We ran DD-PBE0 on HSE06 geometries on a complex of a Zn-on-Ga antisite and an interstitial H atom (Zn_Ga–H_i) in monoclinic InGaZnO4 (IGZO) (P2/m) (Ga and Zn ordered in rows, charge +1, spin 1/2, about C1 symmetry, nucleus: Zn with 5 O at 1.93 to 2.17 Å, part of the defect, 2.06 Å from the atom with the most spin) and found that its ⁶⁷Zn quadrupolar coupling constant C_Q is 18.8 MHz and its ∫(ρ↑ − ρ↓) dV over the atom's Voronoi cell is -0.002 electrons.